Calculated properties

Calculations on Mo interstitial in a-ZrSiO4 (charge state 0, ground-state site in each structural model, averaged over models) with r²SCAN (remark: this method missed its lab check; a learned potential made the glass) yield a NN distance around Mo of 2.05 Å.

Calculations on Mo interstitial in a-Sc2O3 (charge state +1, ground-state site in each structural model, averaged over models) with r²SCAN (remark: this method missed its lab check; a learned potential made the glass; charge or spin leaves the guest in some cells) yield a NN distance around Mo of 2.04 Å.